formula & functional & remark & result \\
\hline
crystalline HfTiC2 in contact with Al2O3, with 2 O/nm² at the interface & DFT (r2SCAN) & a learned potential made the glass; this method failed its lab check & gate electrode EWF 3.740 eV \\
P42/mnm TaO2(100) on Pnma LaAsTe(001) & r2SCAN+rVV10 with HSE06 band edges & this method failed a lab check: a barrier's change between two metals on one substrate & Φ_Bn 0.03 eV; Φ_Bp 0.42 eV \\